Q: What does DFT-HSE06 give for V_O near the orthorhombic HfO2(100)/amorphous SiO2 interface (5.8 Å into the orthorhombic HfO2 from interface 1, total charge 0, reaction: among the atoms of the O vacancy + H2, a step that breaks Hf-H and forms Hf-H and Hf-H) (remark: one path at one site in one model; a more direct path may be much lower; a doubtful saddle; no saddle lies above both ends; not checked against measurements)?
A: The reverse reaction barrier is 0.84 eV.

Task: estimate the ωB97M-V//r2SCAN+rVV10 result for the etch step (*N)2(*NH)Si(NH2) + HCl(g) + H2O(g) → (*N)2(*NH)SiCl + H2O(g) + NH3(g) (HCl replacing NH2, with H2O as the proton's relay) on β-Si3N4(0001) with surface densities of 6.0 NH2/nm² and 6.0 NH/nm² (1.50 nm² cell) (remark: r2SCAN+rVV10 missed its lab check on barriers; a higher saddle may lie on the way; the saddle covers only a later part of the step; the saddle covers only part of the step).
Answer: transition-state energy relative to the adsorbed products 1.58 eV

Task: estimate the DFT-r2SCAN result for a Ge dangling bond (backed by two Si and one Ge) near the interface of SiO2 on relaxed Si0.5Ge0.5(001) (0.9 Å into the Si0.5Ge0.5 from interface 1, total charge 0, reaction: Ge-H → H in one of that atom's back bonds) (remark: one path at one site in one model; the products have a lower arrangement; the same calculation in HSE06 missed its lab check).
Answer: reverse reaction barrier 0.17 eV and ΔE = E_final − E_initial 1.40 eV

Task: estimate the RPBE//r2SCAN+rVV10 result for the reaction O-H* + VOCl3 → O-VOCl2* + HCl (first ligand exchange) on α-Al2O3(0001), hydroxylated, 15.3 bridging OH groups/nm² (1.37 nm² cell) (remark: r2SCAN+rVV10 missed its lab check on barriers; a higher saddle may lie on the way; the saddle covers only a later part of the step; the saddle covers only part of the step).
Answer: energy barrier of the reverse surface reaction, from adsorbed products 0.38 eV

Task: estimate the DFT-HSE06 result for V_O near the interface of SiO2 on Si0.75Ge0.25(001), Si0.75Ge0.25 lattice-matched in plane to Si (0.9 Å into the Si0.75Ge0.25 from interface 1, total charge 0, reaction: Si-Si + H2O → Si-OH + H-Si) (remark: one path at one site in one model; the bonds that change differ from those named; not checked against measurements).
Answer: reverse reaction barrier 1.42 eV

Q: What does HISS give for OSi2≡Si• centre near the SiO2 interface on Si(001) (model 3) (0.7 Å into the Si from interface 2, total charge 0, reaction: Si-H + HF → Si-F + H2) (remark: one path at one site in one model; an end point may not be fully relaxed; the products have a lower arrangement; not checked against measurements)?
A: The reverse reaction barrier is 1.66 eV and the ΔE = E_final − E_initial is -0.22 eV.

Q: What does DFT-HSE06 give for missing O atom near the interface of amorphous La2O3 with amorphous HfO2 (1.2 Å into the amorphous La2O3 from interface 1, total charge +1, reaction: H in the O vacancy → the vacancy + H on a nearby anion) (remark: one path at one site in one model; an end point may not be fully relaxed; may include a change elsewhere in the stack; not checked against measurements)?
A: The reverse reaction barrier is 0.35 eV.

Task: estimate the RPBE result for a C₃≡Si• centre near the nitrided SiO2/4H-SiC interfaces on the polar faces (0.7 Å into the 4H-SiC from interface 1, the Si face, (0001), of 4H-SiC against nitrided SiO2, total charge 0, reaction: Si-H + HF → Si-F + H2) (remark: one path at one site in one model; the products have a lower arrangement; not checked against measurements).
Answer: reverse reaction barrier 2.54 eV and ΔE = E_final − E_initial -0.90 eV

Q: What does DFT-HSE06 give for a Ga dangling bond (backed by three As) near the interface of Al2O3 on In0.5Ga0.5As(110) (1.2 Å into the In0.5Ga0.5As from interface 1, the upper (110) face of In0.5Ga0.5As against Al2O3, total charge +1, reaction: Ga-H + H in a bond of the channel → bare Ga + H2) (remark: one path at one site in one model; the bonds that change differ from those named; not checked against measurements)?
A: The reverse reaction barrier is 1.26 eV.

Q: What does r2SCAN+rVV10 give for the etch step ClF(g) → Cl (on the site's neighbour Si and a further Si) + F (on the site's own Si), with the surface's Si-Si parted, and Si-Cl formed (the first reaction of ClF near the Si-Si dimer bond of (*Si)2(*SiCl)SiCl) on chlorine-passivated Si(100)-2×1 surface with one chlorine atom on each dimer atom (1.18 nm² cell) (remark: this method missed its lab check on barriers; a ligand bridges two atoms, which the equation doesn't show; a state is metallic, and so sensitive to the k-mesh; another bond may react more easily)?
A: The reverse barrier height is 3.16 eV.

Task: estimate the RPBE//r2SCAN+rVV10 result for the reaction Si2H5* + H* → SiH2* + SiH4(g) (elimination from an adsorbed fragment; the group's SiH3 leaves with the other site's H) at two bonded surface atoms (Ge-Si2H5 and Ge-H) on H-covered Ge(110) surface, apart from the reacting sites (1.36 nm² cell) (remark: not checked against measurements; other bonds change too).
Answer: energy barrier of the reverse surface reaction, from adsorbed products 0.94 eV

Task: estimate the r2SCAN+rVV10 result for the etch step (*O)2(*S)SiF + HF(g) + NH3(g) → (*O)(*S)SiF2 + *OH + NH3(g) (HF breaking the Si-O back bond, with NH3 as the proton's relay; S in place of one of the site's O neighbours) on hydroxylated low-cristobalite SiO2(101) with 4.9 non-geminal silanols per nm² (1.63 nm² cell) (remark: this method missed its lab check on barriers; a higher saddle may lie on the way; the product is barely a minimum; the saddle covers only a later part of the step; the saddle covers only part of the step).
Answer: transition-state energy relative to the adsorbed products 0.01 eV

Q: What does ωB97M-V//r2SCAN+rVV10 give for the etch step *GaF + HF(g) → *GaF-F + H (on 1 P) (HF splitting its H-F bond; once the site has reacted with 1 HF) on (110)-oriented GaP with a clean surface (1.25 nm² cell) (remark: not checked against measurements; other bonds change too; the product isn't quite the equation's)?
A: The activation energy of the reverse reaction is 1.52 eV.

Task: estimate the RPBE//r2SCAN+rVV10 result for the etch step *Zn + *SH + HCl(g) → *Zn-Cl + H2S(g) (HCl turning SH into H2S; once the site has reacted with 1 HCl) on bare zinc-blende ZnS(110) (1.22 nm² cell) (remark: not checked against measurements; a barrierless path may exist; the product is barely a minimum).
Answer: transition-state energy relative to the adsorbed products 0.01 eV

Q: What does RPBE//r2SCAN+rVV10 give for the reaction NH2* + H* → NH3(g) (recombinative desorption) at two neighbouring top atoms (In-NH2 and In-H) on H-terminated InN(0001) apart from the reaction site (H on three top atoms in four, 1.30 nm² cell) (remark: r2SCAN+rVV10 missed its lab check on barriers; a structure isn't fully relaxed; its electronic state is in doubt; the surface rearranged as it relaxed)?
A: The energy barrier of the reverse surface reaction, from adsorbed products is 1.41 eV and the ΔE‡_overall, largest rise from any state to a subsequent one, desorption step included is 1.10 eV.

Task: estimate the r2SCAN+rVV10 result for an O vacancy near the interface of GeO2 on Ge(001) (1.9 Å into the amorphous GeO2 from interface 1, total charge 0, reaction: Ge-Ge + HF → Ge-F + H-Ge) (remark: one path at one site in one model; an end point may not be fully relaxed; the products have a lower arrangement; not checked against measurements).
Answer: reverse reaction barrier 1.29 eV and ΔE = E_final − E_initial 0.48 eV

Task: estimate the r2SCAN+rVV10 result for the reaction NH3(g) + CH3* → NH2* + CH4(g) (exchange with a surface group; the molecule's H atom bonds to the surface group's C atom, and the rest of the molecule stays on the surface) at a surface Ga atom on otherwise uncovered (10-10) surface of GaN (a neighbouring N bears H, 1.32 nm² cell) (remark: not checked against measurements; a higher saddle may lie on the way; the barrier may be largely the molecule's release from another site; the saddle covers only a later part of the step; the saddle covers only part of the step).
Answer: energy barrier of the reverse surface reaction, from adsorbed products 0.56 eV

Task: estimate the HSE06-D3(BJ)//r2SCAN+rVV10 result for the ligand transfer Cl* + Hacac → acac* + HCl, which hands acac to a top Hf atom (originally bonded to 4 O and 3 Cl) on Cl-terminated (-111) surface of monoclinic HfO2 with 9.2 Cl atoms per nm² (1.31 nm² cell) (remark: r2SCAN+rVV10 missed its lab check on barriers; a far lower form of the product probably exists; a higher saddle may lie on the way; a lower path may exist; includes the strain of a crowded layer).
Answer: transition-state energy relative to the adsorbed products 0.88 eV

Q: What does rev-vdW-DF2//r2SCAN+rVV10 give for the etch step SF4(g) → F (on 1 Mg) + SF3 (on 2 Mg and 1 O), with the surface's Mg-O parted (SF4 breaking its S-F bond) on (100) face of MgO with no preadsorbed species (1.41 nm² cell) (remark: not checked against measurements; a barrierless path may exist; the path starts from an adduct; the saddle covers only a later part of the step; the saddle covers only part of the step)?
A: The reverse barrier height is 0.10 eV.

Q: What does DFT-HSE06 give for a Si dangling bond (backed by three Si) near the interface of HfO2 on Si(001) (0.7 Å into the Si from interface 2, the lower (001) face of Si against HfO2, total charge 0, reaction: Si• + HF → Si-F + H) (remark: one path at one site in one model; the released atom ends up bonded, not free; more than one step, with one saddle converged; a carrier stays in the bands, so the reacting atoms have another charge; not checked against measurements)?
A: The reverse reaction barrier is 1.10 eV.

Q: What does RPBE//r2SCAN+rVV10 give for the reaction AsH2C(CH3)3(g) → AsHC(CH3)3* + H* (dissociative adsorption) at the two atoms of one dimer (bare As and bare As) on β phase of the clean AlAs(001)-c(4×4) surface (the dimer is the middle one of its block, 1.28 nm² cell) (remark: r2SCAN+rVV10 missed its lab check on barriers; other bonds change too)?
A: The activation energy of the reverse reaction is 0.44 eV.

Task: estimate the rev-vdW-DF2//r2SCAN+rVV10 result for the reaction O-H* + SiH2(NEt2)2 → O-SiH2(NEt2)* + HNEt2 (first ligand exchange) on hydroxylated anatase TiO2(001) (4.7 terminal OH nm⁻²) (1.28 nm² cell) (remark: r2SCAN+rVV10 missed its lab check on barriers; a barrierless path may exist; a higher saddle may lie on the way; the saddle covers only a later part of the step; the saddle covers only part of the step).
Answer: energy barrier of the reverse surface reaction, from adsorbed products 0.44 eV

Task: estimate the HSE06-D3(BJ)//r2SCAN+rVV10 result for the reaction OH* + NH3 → NH2* + H2O (surface group's replacement) on hydroxylated h-La2O3(0001) with 10.0 OH/nm² (1.20 nm² cell) (remark: not checked against measurements; a higher saddle may lie on the way; a lower path may exist; the product isn't quite the equation's; the saddle covers only a later part of the step; the saddle covers only part of the step).
Answer: energy barrier of the reverse surface reaction, from adsorbed products 0.02 eV

Task: estimate the r2SCAN+rVV10 result for the etch step (*Ge)GeH3 + *Ge-H → *Ge + *Ge + GeH4(g) (GeH4 leaving, with a neighbour's H; once the site has reacted with 2 H2) on (100)-oriented Si0.5Ge0.5 with a 2×1 surface whose dimer atoms each carry one H (1.22 nm² cell) (remark: this method missed its lab check on barriers; may include the relief of strain in an etched pit; one random arrangement of the alloy).
Answer: backward activation energy Ea,b (adsorbed products as reference) 0.52 eV

Task: estimate the RPBE result for an O vacancy in the near-interface region of SiO2 on polar-face Al0.25Ga0.75N (5.9 Å into the amorphous SiO2 from interface 1, the metal face, (0001), of Al0.25Ga0.75N against SiO2, total charge 0, reaction: among the atoms of Si-Si + a free H atom, a step that forms Si-H) (remark: one path at one site in one model; a more direct path may be much lower; a doubtful saddle; no saddle lies above both ends; not checked against measurements).
Answer: reverse reaction barrier 2.99 eV

Task: estimate the RPBE//r2SCAN+rVV10 result for the etch step (*O)Si(OH)3 + H2O(g) + H2O(g) → *OH + H2O(g) + Si(OH)4(g) (H2O breaking the last Si-O back bond, with a second H2O as the proton's relay; once the site has reacted with 2 H2O) on amorphous Si2N2O with 1.7 NH2, 3.4 OH and 3.4 NH per nm² (at the Si that starts bonded to O at 1.62, O at 1.63, O at 1.63 and O at 1.68 Å, whose 1.68 Å bond breaks, 1.18 nm² cell) (remark: r2SCAN+rVV10 missed its lab check on barriers; a higher saddle may lie on the way; its edge-sharing tetrahedra may be unusually reactive; one patch of a glass that a learned potential made; one site of one small amorphous model; the saddle covers only a later part of the step; the saddle covers only part of the step; the surface is metastable, as it has a lower form).
Answer: backward activation energy Ea,b (adsorbed products as reference) 2.83 eV

Q: What does DFT-r2SCAN give for near-interface Si dangling bond (back bonds: 2 Si, 1 O) in Al2O3 on Si(001) (0.6 Å into the Si from interface 2, the lower (001) face of Si against Al2O3, total charge 0, reaction: Si-F + H2O → Si-OH + HF) (remark: one path at one site in one model; an end point may not be fully relaxed; the path dips below its end; not checked against measurements)?
A: The reverse reaction barrier is 0.55 eV and the ΔE = E_final − E_initial is 1.41 eV.

Q: What does r2SCAN+rVV10 give for an O vacancy near the interface of SiO2 on GaN(1-100) (0.7 Å into the amorphous SiO2 from interface 1, total charge 0, reaction: the O vacancy + H2 → 2 H on its cations) (remark: one path at one site in one model; an end point may not be fully relaxed; more than one step, with one saddle converged; the path dips below its end; the end differs between HSE06 and r2SCAN; not checked against measurements)?
A: The reverse reaction barrier is 0.69 eV.

Task: estimate the r2SCAN+rVV10 result for a regular Si-O bond near the interface of HfO2/SiO2 on Si(110) (1.0 Å into the amorphous SiO2 from interface 1, the upper (110) face of Si against SiO2, total charge 0, reaction: among the atoms of Si-O + H2, a step that breaks H-H and forms O-H and Si-H) (remark: one path at one site in one model; a more direct path may be much lower; may include a change elsewhere in the stack; not checked against measurements).
Answer: reverse reaction barrier 0.38 eV

Q: What does HSE06-D3(BJ)//r2SCAN+rVV10 give for the ligand transfer O* + COF2 → O-COF* + F*, which hands F to a top Sn atom (originally bonded to 5 O) on bare rutile SnO2(110) (1.29 nm² cell) (remark: not checked against measurements; a barrierless path may exist; a higher saddle may lie on the way; sensitive to the slab's thickness; the saddle covers only a later part of the step; the saddle covers only part of the step)?
A: The activation energy of the reverse reaction is 1.81 eV.

Q: What does rev-vdW-DF2//r2SCAN+rVV10 give for the reaction Ti(NMe2)4 → Ti(NMe2)3* + NMe2* (dissociative adsorption) on O-precovered Ru(0001) (0.25 ML, hcp hollows, 2×2 overlayer) (1.01 nm² cell) (remark: r2SCAN+rVV10 missed its lab check on barriers; a higher saddle may lie on the way; crowded by its periodic images; other bonds change too; the saddle covers only a later part of the step; the saddle covers only part of the step)?
A: The activation energy of the reverse reaction is 0.17 eV.

Q: What does LC-ωPBE give for a silicon dangling bond back-bonded to three carbon atoms near the interface of Al2O3 with the (0001) face of 4H-SiC (0.8 Å into the 4H-SiC from interface 1, the Si face, (0001), of 4H-SiC against Al2O3, total charge 0, reaction: Si• + HCl → Si-Cl + H) (remark: one path at one site in one model; a doubtful saddle; no saddle lies above both ends; the path dips below its end; not checked against measurements)?
A: The reverse reaction barrier is 0.87 eV.